{"compound": "elemental silicon", "system": "substitutional sulfur impurity complexed with an interstitial chlorine atom, charge +1, atom: Cl with 1 Si at 2.05 Å and 1 S at 2.63 Å, part of the defect", "method": "HSE06 ΔSCF on r2SCAN geometries", "remark": "such values missed their lab check, which had only other elements; one k-point can split like atoms by about 0.3 eV", "Cl 2p XPS chemical shift vs. interstitial Cl (q = +1) [eV]": -1.22}
{"compound": "amorphous Ga2O3", "system": "Ga atom (bonded to 4 O; 3.43 Å from the defect) at interstitial H (charge -1; as a hydroxyl; nearest metals Ga at 2.4 Å, Ga at 2.7 Å, Ga at 2.8 Å, Ga at 2.9 Å and Ga at 3.1 Å)", "method": "r²SCAN", "remark": "not checked against measurements; a learned potential made the glass; metals trap two of the electrons, and in HSE06 such forms are almost never as stable as charge +1; without the cell's charged background, about 0.2 eV higher per unit of positive charge; with the core hole its sign may differ", "Ga 1s binding energy shift without final-state effects, relative to the Ga average in the defect-free film [eV]": -0.13, "initial-state gallium 1s core-electron binding energy minus that of the same atom without the defect [eV]": -0.03}
{"compound": "ordered In0.125Al0.875N", "space_group": "Cm, #8", "system": "cadmium replacing indium, alloy with an ordered atomic arrangement", "method": "DD-RSH-CAM", "remark": "a lower state may be missing; this method missed its lab check", "E(2+/1+) - E_VBM [eV]": 0.36, "E_CBM - E(2+/1+) [eV]": 4.86, "E(1+/0) - E_VBM [eV]": 0.98, "E_CBM - E(1+/0) [eV]": 4.25, "E(0/1−) - E_VBM [eV]": 1.55, "E_CBM - E(0/1−) [eV]": 3.67}
{"compound": "gallium monophosphide", "system": "phosphorus vacancy, charge +2, spin 1/2, about C3v symmetry, nucleus: P with 4 Ga at 2.35 to 2.37 Å, 5.77 Å from the atom with the most spin, mean of 6 alike", "method": "HSE06", "remark": "this charge is never the stable one; the isotropic part lacks core polarization", "isotropic hfcc a(³¹P) [MHz]": 13.4, "axial hyperfine parameter b of phosphorus-31 (with A∥ = a + 2b) [MHz]": 1.13}
{"compound": "iridium", "space_group": "Fm-3m, #225", "system": "isolated [110] wire in vacuum, 0.45 nm in diameter,, 3 atoms per period", "method": "PBEsol on rescaled r2SCAN geometries", "remark": "the relaxation wasn't fully converged; functionals differ widely on its moments", "maximum atomic magnetic moment [μB]": 0.11, "lowest signed atom-resolved magnetic moment (positive along the largest moment) [μB]": 0.10, "signed sum of atomic magnetic moments in the 3-atom cell [μB]": 0.32}
{"compound": "the gas-phase reaction AlMe3(CO) → AlMe3 + CO", "method": "ωB97M-V//PBE0-D3(BJ)", "remark": "this method missed its lab check", "BDE at 298 K [kJ/mol]": 25.8, "reaction Gibbs energy, Δ_rG, at T = 298 K and p = 1 bar [kJ/mol]": -16, "reaction Gibbs energy, Δ_rG, at T = 500 K and p = 1 bar [kJ/mol]": -45, "reaction Gibbs energy, Δ_rG, at T = 700 K and p = 1 bar [kJ/mol]": -73}
{"compound": "Si(110)–SiO2 interface", "system": "interstitial H (charge +1; 1.4 Å into the Si from the interface; nearest its centre are H at 0.0 Å, Si at 1.6 Å and Si at 1.6 Å) in a stack", "method": "PBEsol on HSE06 geometries", "remark": "atoms' shifts narrowly missed their lab check; one small model of the interface", "initial-state Si 2p BE shift due to the defect for the atom with the lower of 2 distinct values 1.6 Å from its center [eV]": 0.90, "defect-induced chemical shift of the silicon 2p binding energy (initial state, one atom, higher-valued of 2 environments at 1.6 Å from the defect centre) [eV]": 1.04, "initial-state O 1s binding energy shift due to the defect, for a single atom 2.5 Å from the defect centre [eV]": 0.62, "initial-state Si 2p binding energy shift due to the defect, for a single atom 3.0 Å from the defect centre [eV]": 0.38, "initial-state Si 2p binding energy shift due to the defect, for a single atom 3.1 Å from the defect centre [eV]": 0.39, "mean initial-state Si 2p core-electron binding energy shift (ΔCEBE) induced by the defect on 2 atoms lying 3.2 Å from its centre [eV]": 0.47}
{"compound": "amorphous indium gallium zinc oxide with an atomic ratio of In:Ga:Zn = 1:4:1", "system": "Ga atom (neighbours O at 1.86, 1.92, 1.95, 1.99 and 2.02 Å; nearest metal Ga at 2.83 Å; 2.03 Å from the defect) at an O vacancy (charge +1; the missing O was bonded to 3 Ga; nearest metals Ga at 1.7 Å, Ga at 2.0 Å, Ga at 2.1 Å, Ga at 2.8 Å and Ga at 3.4 Å)", "method": "LAK on r2SCAN geometries", "remark": "not checked against measurements; a learned potential made the glass; the isotropic part lacks core polarization; this form is never the stable one in HSE06", "isotropic average Tr(A)/3 of the ⁶⁹Ga hyperfine tensor [MHz]": 60.0, "⁶⁹Ga principal hyperfine coupling (smallest in magnitude) [MHz]": 51.0, "intermediate-magnitude principal value of the ⁶⁹Ga hyperfine tensor [MHz]": 51.0, "⁶⁹Ga hyperfine principal value (largest in magnitude) [MHz]": 77.0}
{"compound": "amorphous indium gallium zinc oxide with an atomic ratio of In:Ga:Zn = 2:1:1", "system": "O atom (neighbours Ga at 1.85 Å (which has 4 O), Zn at 1.95 Å (4 O), Zn at 2.05 Å (5 O), Zn at 2.07 Å (4 O); 2.57 Å from the defect) at interstitial H (charge -1; as H on metal; nearest metals Zn at 1.7 Å, Zn at 1.8 Å, In at 2.1 Å, In at 3.1 Å and In at 3.3 Å)", "method": "r²SCAN", "remark": "such values missed their lab check; a learned potential made the glass; usually not the lowest form at this charge; the sign means little, as η is near 1", "C_Q (e²qQ/h) of ¹⁷O [MHz]": -2.40, "electric field gradient asymmetry parameter": 0.91}
{"compound": "bare (0001) face of ruthenium", "system": "reaction [C5H7O2]* + Ru(tmm)(CO)3 → [C5H7O2]Ru(tmm)(CO)2* + CO (Ru(tmm)(CO)3 = tricarbonyl(trimethylenemethane)ruthenium) at a full inhibitor layer of acetylacetone (enol) (bound by Hacac → C5H7O2* + ½ H2; 2.5 per nm²), surface cell area 1.57 nm², p = 10 Pa", "method": "transition-state theory on optB88-vdW//r2SCAN+rVV10", "remark": "not checked against measurements; with estimated vibrations", "common logarithm of the forward reaction rate coefficient (per second, from the adsorbed state) at 250 °C": -1.5}
{"compound": "amorphous indium gallium zinc oxide with an atomic ratio of In:Ga:Zn = 1:3:2", "system": "Ga atom (bonded to 4 O; 2.97 Å from the defect) at interstitial H (charge -1; as H on metal; nearest metals Ga at 1.5 Å, Zn at 2.5 Å, In at 2.5 Å, Ga at 3.0 Å and Zn at 3.4 Å)", "method": "r²SCAN", "remark": "such values missed their lab check; a learned potential made the glass; usually not the lowest form at this charge", "nuclear quadrupole coupling constant C_Q of ⁷¹Ga [MHz]": -19.1, "electric field gradient asymmetry parameter": 0.69}
{"compound": "formation of Si(OH)2(CH2SiH3)(OP(O)(OH)2) and SiH3(OH) from H3PO4 and Si(OH)2(OSiH3)(CH2SiH3) in water", "system": "1 M in pure H2O, no dissociation, no explicit solvent waters", "method": "ωB97M-V/C-PCM//B3LYP-D4", "remark": "checked against only a few measurements", "ΔG_rxn at 25 °C [kJ/mol]": 5.5}
{"compound": "non-crystalline HfO2 with 6.7 surface OH groups per square nanometer", "system": "reaction O-H* + Hf(NEtMe)4 → O-Hf(NEtMe)3* + HNEtMe (Hf(NEtMe)4 = tetrakis(ethylmethylamido)hafnium) at a full inhibitor layer of (dimethylamino)trimethylsilane (bound by SiMe3(NMe2) + H* → SiC3H9* + C2H7N; 2.5 per nm²), 1.19 nm² supercell", "method": "r2SCAN+rVV10", "remark": "not checked against measurements; a surface atom is drawn up, over an unknown barrier; from a constrained structure, not a true saddle; one patch of a glass that a learned potential made; the top may be a constrained point on the way into the layer", "transition-state level, with the zero of energy at the separated reactants [eV]": 0.68, "barrier height measured from the adsorbed state [eV]": 1.65, "increase in TS energy caused by the inhibitor, relative to the uninhibited surface, each at its best site [eV]": 2.83}
{"compound": "silicon dangling bond backed by two Si and one Ge near the interface of HfO2/SiO2 on Si0.75Ge0.25(001) biaxially strained to Si", "system": "0.4 Å into the Si0.75Ge0.25 from interface 1, the upper (001) face of Si0.75Ge0.25 against SiO2, total charge +1, reaction: Si-H + H in a bond of the channel → bare Si + H2", "method": "HISS", "remark": "one path at one site in one model; the same calculation in HSE06 missed its lab check", "backward barrier [eV]": 0.59}
{"compound": "columbium", "space_group": "Im-3m, #229", "system": "pure shear stress on the (001) plane in the [100] direction", "method": "r²SCAN", "remark": "the structure may change to another form before the highest stress", "ρv² of the slowest elastic wave under 29.8% shear strain [GPa]": 1.8}
{"compound": "H1 Mo1", "space_group": "P6_3/mmc, #194", "method": "optB88-vdW//rev-vdW-DF2", "remark": "not checked against measurements", "formation energy [eV per atom]": 0.0}
{"compound": "the gas-phase dissociative electron attachment e⁻ + SiCl3(OH) → SiCl3 + OH⁻", "method": "B2GP-PLYP-D3(BJ)//ωB97X-D3(BJ)", "remark": "not checked against measurements", "thermodynamic threshold energy at 0 K [eV]": 3.73}
{"compound": "ZrO2 in the amorphous state", "system": "reaction Zr-O + HCl → Zr-Cl + H-O of one molecule with one Zr-O bond, one scissile bond of 2 Å selected for a low-lying transition state, with 6 O around the target Zr and 2 Zr around the leaving O, whose other bond is at 146° to it", "method": "PBE0-D3(BJ) on r2SCAN+rVV10 geometries", "remark": "the same calculation in r2SCAN+rVV10 missed its lab check on reaction energies; a learned potential made the glass; other bonds change too; the search is unsure in glasses with a metal; the molecule falls apart with next to no barrier; the attacked bond doesn't fully break", "reaction energy relative to the gas-phase molecule and the pristine glass (negative = exothermic) [eV]": -0.56}
{"compound": "single gas-phase pair of neutral Sn and W atoms", "system": "lowest state found, referenced to the free atoms", "method": "scalar-relativistic PBE0", "remark": "not checked against measurements", "interatomic potential at 0.9 Å [eV]": 445.8, "interatomic potential at 1 Å [eV]": 281.8}
{"compound": "La2O3 in the amorphous state", "system": "reaction La-O + HF → La-F + H-O of one molecule with one La-O bond, one representative bond of length 2.46 Å between the attacked La (bound to 7 O) and the departing O (bound to 4 La, at 104°, 106° and 135° to the bond)", "method": "r2SCAN+rVV10", "remark": "this method missed its lab check on reaction energies; a learned potential made the glass; other bonds change too; the search is unsure in glasses with a metal; the molecule falls apart with no barrier", "reaction energy relative to the gas-phase molecule and the pristine glass (negative = exothermic) [eV]": -1.68}
{"compound": "H3O⁺-promoted hydrolysis of the Si–N bond of the Si3N4 model cluster SiH(OH)2-NHSiH3 in water", "system": "extra explicit waters: 3, etchant: 1 M, mechanism: associative", "method": "ωB97M-V/C-PCM//B3LYP-D4", "remark": "this method missed its lab check; the vibrations don't confirm a saddle; ωB97M-V's Si-N barriers are far below those from measured etch rates", "maximum Gibbs energy rise from the reactants or any minimum to a later transition state at 25 °C [kJ/mol]": 30.9, "log₁₀(k_TST/s⁻¹) per bond (25 °C, [etchant] = 1 M)": 7.4}
{"compound": "fluorinated α-phase Al2O3(0001) with 15.3 F per square nanometre", "system": "ligand transfer F* + Ga(CH3)3 → CH3* + GaF(CH3)2, which hands CH3 to a top Al atom (originally bonded to 3 O and 3 F), 1.37 nm² surface cell", "method": "RPBE//r2SCAN+rVV10", "remark": "not checked against measurements", "adsorption energy E_ads prior to reaction, with negative values for exothermic adsorption [eV]": 0.24}
{"compound": "rock-salt ZrN", "space_group": "Fm-3m", "system": "r2SCAN structure", "method": "HSE06", "areal ballistic conductance for transport normal to the (001) plane [×10¹⁵ S/m²]": 1.05, "areal ballistic conductance for transport normal to the (110) plane [×10¹⁵ S/m²]": 1.13, "areal ballistic conductance for transport normal to the (111) plane [×10¹⁵ S/m²]": 1.16}
{"compound": "4H-carborundum", "system": "interstitial hydrogen atom, 4H polytype, charge -1, C3v symmetry, local vibrational mode: the highest of 2", "method": "RPBE at r2SCAN's lattice", "harmonic frequency calculated in the 96-atom host supercell with one k-point [cm^-1]": 1467}